DFT results

formula & symmetry & system & method & remark & result & measured \\
\hline
Mg4I3Br5 & - & nanosheet & SevenNet-l3i5 (machine-learned potential) & doubtful: the cell and its end members may not have kept one structure & enthalpy of mixing from the two-dimensional end members MgI2 and MgBr2 of the same structure type 13.40 meV/atom & - \\
sillimanite (Al2SiO5) & - & Si-site Ge, on 1 of 4 sublattice sites & DFT (PBE) & - & substitution energy E_sub 3.64 eV & - \\
InAlN2 & R-3m, #166 & - & HSEsol & - & calculated band-gap energy 3.10 eV & Al0.5In0.5N (alloy, wurtzite, P63mc): optical gap = 2.56 eV (film, sputtered on sapphire, degenerate n-type 10^20-10^21 cm-3, Burstein-Moss shifted) \\
Ta3CN2(010) & Amm2, #38 & thickness t = 13.7 Å & rev-vdW-DF2 & doubtful: it includes the strain energy of another functional's geometry & specific surface energy 3.60 J/m^2 & - \\
Janus SnSSe & P3m1, #156 & - & PET-OMat-S+D3(BJ) (machine-learned potential) & - & ΔHf -0.45 eV per atom & - \\
LaScO3 & C2/m, #12 & - & DFT-LDA & - & mean Sc–neighbor distance (7 nearest neighbors) 2.293 Å & - \\
NbV3O10 & Pm, #6 & - & MACE-MPA-0 (machine-learned potential) & doubtful: it relaxed to a cell whose proportions differ from the given one's by over 8% & volume 16.2 Å^3/atom & - \\
GaAl2PAs2(010) & Imm2, #44 & thickness t = 18.0 Å & HSE06@PBE & - & ionization potential 5.67 eV & - \\